Formula & Symmetry & System & Theory & Remark & Result \\
\hline
the gas-phase dissociative electron attachment e⁻ + S(OH)(OiPr) → S(OiPr) + OH⁻ & - & - & CCSD(T)//ωB97X-D3(BJ) & not checked against measurements & thermochemical threshold energy at 0 K 1.30 eV \\
a free neutral Ni atom & - & lowest spin-unrestricted state found & scalar-relativistic r2SCAN & depends on how its open shell is filled & highest occupied orbital energy -5.02 eV \\
bare Si(100), with buckled dimers (p(2×2)) & - & surface Si atom (bonded to 3 Si, and to Cl of the adsorbate; 0.3 Å below the adsorbate-free surface's top heavy atom) beside reacted SiHCl3 (split into Cl2HSi (on Si) and Cl (on Si)), coverage 0.85 per nm² & PBEsol ΔSCF on r2SCAN+rVV10 geometries & its lab check passed, but had no case like this; other products may be lower & core-level Si 2p3/2 binding energy (from the vacuum level of the adsorbate-free surface, calibrated to one measured line) 105.13 eV; core-level Si 2p3/2 binding-energy shift (relative to the substrate's own line) 0.79 eV \\
iridium & Fm-3m & off-center O on Ir's site & RPBE + defect scattering theory & - & residual resistivity in the dilute limit 5.16 μΩ cm per at.% \\
β-silicon nitride & P63/m & Va_N center, q = +1, N site (3 × Si, 1.73 Å) & r²SCAN & the vacancy's electrons may be shared out unevenly & Bader charge of Si (mean over 3 atoms 1.7 Å from the defect's centre) 2.49 e; Bader charge of N (mean over 11 atoms 2.8 Å from the defect's centre) -2.30 e; Bader charge of Si (mean over 2 atoms 3.4 Å from the defect's centre) 3.09 e \\
a free-standing (001) film of 6 cation layers cut from monoclinic (P21/c) HfO2 & - & with 4 H2O taken up on each face per 26 Å² cell & r2SCAN+rVV10 & not checked against measurements & effective coordination number in cation layer 1 (counted from the surface, mean of both faces) 6.7; effective coordination number in cation layer 2 (counted from the surface, mean of both faces) 6.7; effective coordination number in cation layer 3 (counted from the surface, mean of both faces) 6.8 \\
carbon & Fd-3m & constant hydrostatic P = 4 GPa, tension ∥ [111], other σij relaxed, σ and ε referenced to the state under P alone & GGA-PBEsol & - & true tensile stress (at 1% tensile strain) 12.0 GPa; true tensile stress (at 2.5% tensile strain) 28.6 GPa; true tensile stress (at 5% tensile strain) 52.5 GPa; true tensile stress (at 7.5% tensile strain) 71.4 GPa; true tensile stress (at 10% tensile strain) 85.0 GPa; true tensile stress (at 12.5% tensile strain) 92.6 GPa \\
a free-standing (10-10) film of 7 cation layers cut from α (corundum, R-3c) Ga2O3 & - & indexed on a 5.0 × 5.0 × 13.4 Å cell, bare & r2SCAN+rVV10 & not checked against measurements & surface energy (mean of both faces) 2.02 J/m²; energy relative to the bulk β (C2/m) phase 602.6 meV per cation; energy of the crystal that it was cut from relative to the bulk β (C2/m) phase -1.3 meV per cation; magnitude of the difference between its faces' vacuum levels 0.00 eV \\
isolated system of one neutral sodium atom and one neutral lanthanum atom & - & zero of energy at infinitely separated atoms, lowest electronic state obtained & scalar-relativistic ωB97M-V & not checked against measurements & interaction energy (0.2 Å apart) 10775.6 eV; interaction energy (0.25 Å apart) 6640.2 eV; interaction energy (0.3 Å apart) 4409.2 eV; interaction energy (0.35 Å apart) 3043.1 eV; interaction energy (0.4 Å apart) 2138.9 eV; interaction energy (0.45 Å apart) 1542.5 eV \\
wurtzite GaN with 8.33% Ca and 8.33% Hf on the cation sublattice & - & (0001) film, in-plane biaxial strain 0%, a single quasi-random Ga40Ca4Hf4N48 configuration & r2SCAN+rVV10 & not checked against measurements & static permittivity perpendicular to c (at fixed strain) 10.30; static permittivity along c (at fixed strain) 12.24 \\
bilayer of α-In2Se3 (fourfold side down) on α-In2Se3 (fourfold side up) in AcBbA AbBcA stacking & - & sites labeled bottom to top, uppercase for anions and lowercase for cations & HSE06-D3(BJ) on r2SCAN+rVV10 geometries & not checked against measurements; a layer's own planes slip at some shifts, so it may keep its form only by symmetry; sensitive to the layer spacing, which this method didn't relax & energy relative to AcBbA BcCaB stacking 144.26 meV per unit cell \\
P21/c HfO2 with 6.25% of the cations replaced by Mg, charge-balanced by O vacancies at 3.12% site concentration & - & Hf30Mg2O62 SQS supercell, one configuration, matched to the polar phase's (001) plane at +2% biaxial strain, own lowest-energy orientation & r2SCAN+rVV10 & - & mean Bader charge of Mg 1.77 e; mean Bader charge of Hf 2.72 e; mean Bader charge of O -1.37 e \\